Calculated properties

Q: What does r2SCAN+rVV10 give for a free-standing (01-12) film of 7 cation layers cut from α (corundum, R-3c) Ga2O3 (indexed on a 5.0 × 5.0 × 13.4 Å cell, bare) (remark: this method missed its lab check)?
A: The Δd_1,2/d_bulk (cation layers counted from the higher-vacuum-level face) is -7.5 %, the Δd_2,3/d_bulk (cation layers counted from the higher-vacuum-level face) is 1.5 %, the Δd_3,4/d_bulk (cation layers counted from the higher-vacuum-level face) is -0.4 %, the Δd_4,5/d_bulk (cation layers counted from the higher-vacuum-level face) is -1.2 %, the Δd_5,6/d_bulk (cation layers counted from the higher-vacuum-level face) is 3.1 % and the Δd_6,7/d_bulk (cation layers counted from the higher-vacuum-level face) is -10.2 %.

Q: What does PBEsol on r2SCAN+rVV10 geometries give for a free-standing (010) slab of monoclinic (P21/c) HfO₂ with 6 cation layers (4 H₂O(ads) per side per cell, cell area 26 Å²) (remark: not checked against measurements)?
A: The energy measured from the monoclinic (P21/c) bulk and a reservoir of free H₂O at 0 K is -313.1 meV per cation.

Task: estimate the LC-ωPBE-D3(BJ)/SMD//B3LYP-D4 result for the aqueous GeF₃-SiH₃ + F⁻ reaction (Ge–Si cleavage, SiGe cluster model) (3 extra explicit H2O, [etchant] = 1 M, associative pathway) (remark: this method missed its lab check; no saddle was found, so a constrained structure stands in for it; in ωB97M-V/SMD it lies below a neighboring minimum, so is no barrier from that side).
Answer: Gibbs free energy of the first transition state (Ge-F bond formation) relative to the separated reactants at 25 °C 38.7 kJ mol⁻¹

Task: estimate the PBEsol on HSE06 geometries result for a vacancy of N in h-BN (P63/mmc) (at the measured lattice, charge 0, spin 1/2, about Cs symmetry).
Answer: total spin-up minus spin-down population of the B atoms 0.85 electrons and total spin-up minus spin-down population of the N atoms 0.15 electrons

Q: What does r2SCAN-D4//rev-vdW-DF2 give for solid Cu(C8H5F3NO)2 (C8H5F3NO has SMILES [O-]C(=Cc1ccccn1)C(F)(F)F) (molecular crystal, space group P1̄, Z = 2 in the primitive cell) (remark: the same calculation in rev-vdW-DF2 missed its lab check on differences between like compounds)?
A: The electronic sublimation energy (no vibrational corrections) is 146.1 kJ mol⁻¹, the subl. enthalpy (298 K) is 142.0 kJ mol⁻¹ and the change in D4 dispersion energy on sublimation (static, gas minus crystal) is 88.7 kJ mol⁻¹.

Q: What does RPBE on rescaled r2SCAN geometries give for H trapped at a vacancy of Al in Ti2AlN (P63/mmc) (H next to 3 Ti, including the vacancy's formation, H taken from H2 gas, removed Al referred to the pure element) (remark: not checked against measurements)?
A: The energy of solution ΔE_sol (ZPE not included) is 2.04 eV and the ZPE-corrected solution energy (ZPE from r2SCAN) is 2.12 eV.

Q: What does r2SCAN meta-GGA give for an O atom (neighbours In at 2.09 Å (which has 5 O), In at 2.11 Å (5 O), Ga at 2.14 Å (5 O), In at 2.19 Å (6 O); 3.52 Å from the defect) at interstitial H (charge -1; as H on metal; nearest metals In at 1.9 Å, In at 2.0 Å, Zn at 2.5 Å, Ga at 2.7 Å and Zn at 3.1 Å) in a-InGaZnO (In:Ga:Zn = 2:2:1) (remark: not checked against measurements; a learned potential made the glass; usually not the lowest form at this charge; includes a lasting rearrangement of the glass; without the cell's charged background, about 0.2 eV higher per unit of positive charge; with the core hole its sign may differ)?
A: The initial-state chemical shift of the O 1s binding energy from its mean in the defect-free film is 0.19 eV and the change in the atom's initial-state O 1s binding energy on introducing the defect is 0.56 eV.

Q: What does HSE06 on r2SCAN geometries give for an O atom (bonded to 3 In; 2.52 Å from the defect) at interstitial H (charge -1; as H on metal; nearest metals In at 1.9 Å, In at 2.0 Å, In at 2.8 Å, In at 2.8 Å and In at 3.1 Å) in In₂O₃ in the amorphous phase (remark: such values missed their lab check; a learned potential made the glass; usually not the lowest form at this charge; includes a lasting rearrangement of the glass)?
A: The ¹⁷O C_Q is 4.26 MHz.

Q: What does RPBE on rescaled rev-vdW-DF2 geometries give for Hf in place of one Ni atom 4.0 Å below the Ni/Si-terminated NiSi(111) surface (axes b < a < c) (remark: the same calculation in rev-vdW-DF2 missed its lab check on pure metals; metastable, as a structure with a displaced host atom lies lower)?
A: The E_sub (Hf from Hf(s), Ni to FM Ni(s)) is 1.83 eV.

Q: What does rev-vdW-DF2 give for W in place of one Si atom in the top plane of the Si-terminated hexagonal MoSi2(10-11) surface (remark: this method missed its lab check on pure metals)?
A: The formation energy of substitutional W on the Si site (referenced to the elemental solids) is 2.35 eV and the segregation energy E_seg with respect to the same type of site at a depth of 4.5 Å (negative if this site is favoured) is -0.11 eV.

Q: What does ωB97X-D3(BJ) give for gaseous AlMe(vinyl) (name: methyl(vinyl)aluminium)?
A: The net atomic charge of aluminum in the Hirshfeld scheme is 0.39 e, the net Hirshfeld charge on the Me ligand is -0.19 e, the Hirshfeld charge on the vinyl group is -0.20 e, the Hirshfeld spin on Al is 0.79, the Hirshfeld spin population on the methyl ligand is 0.11 and the Hirshfeld spin population of the vinyl group is 0.10.

Task: estimate the r2SCAN+rVV10 result for a loss peak (mostly the O-H stretch of hydrogen-bonded OH bonded to two Al and Hf; the lower in wavenumber of 2 such) in the infrared difference spectrum (after less before, reacting groups only, field normal to the surface, 20 cm-1 line width) of the step O-HfCl3* + H2O → O-HfCl2(OH)* + HCl (earlier: HfCl4 binds at O-H and loses Cl as HCl) on hydroxylated α-Al2O3(0001), with 15.3 bridging OH per nm² (1.4 nm² cell) (remark: such values missed their lab check in r2SCAN+rVV10; the product may have lower forms).
Answer: band position (harmonic approximation) 3368 cm-1

Task: estimate the rev-vdW-DF2//r2SCAN+rVV10 result for the reaction Si(nPr)(OMe)3 → C6H15O3Si* + H* (by C-H scission, with the H going to the surface's N; Si(nPr)(OMe)3 = trimethoxy(propyl)silane) on bare TiN(100) (1.16 nm² cell) (remark: not checked against measurements).
Answer: final-state energy with products adsorbed, relative to reactants at infinite separation -0.64 eV

Task: estimate the transition-state theory on ωB97M-V//r2SCAN+rVV10 result for the reaction HCOOH → O2CH* + H* (by O-H scission, opening one of the surface's Si-O bonds) on SiOCH model surface of methylated a-SiO₂ (2.8 Si-CH₃/nm², 1.4 OH/nm²) (1.45 nm² slab cell, gas phase at 10 Pa) (remark: r2SCAN+rVV10 missed its lab check on sticking probabilities; one patch of a glass that a learned potential made; the product can fall back, so it assumes a further step that takes 1 s; the slab may have a lower form; with estimated vibrations).
Answer: log10(net TOF / s⁻¹) at 150 °C, without competing reactions -17.9, log10(net TOF / s⁻¹) at 250 °C, without competing reactions -17.2, log10(net TOF / s⁻¹) at 350 °C, without competing reactions -16.8 and log10(net TOF / s⁻¹) at 450 °C, without competing reactions -16.4

Q: What does r2SCAN+rVV10 give for the reaction SiH2(NEt2)2 → SiH(NEt2)2* + H* (SiH2(NEt2)2 = bis(diethylamino)silane) on clean Cu(111) surface (1.48 nm² surface unit cell)?
A: The Bader partial charge on the reacting Cu atom in the transition-state structure is -0.11 e, the Bader partial charge on the reacting Si atom in the transition-state structure is 2.37 e and the Bader partial charge on the reacting H atom in the transition-state structure is -0.29 e.

Q: What does PBEsol on rescaled r2SCAN geometries give for an unsupported 0.23-nm-thick nanosheet with (110) faces, made of niobium (Nb) (Im3̄m) (1 monolayer) (remark: this method missed its lab check on elements' work functions)?
A: The Φ is 4.74 eV.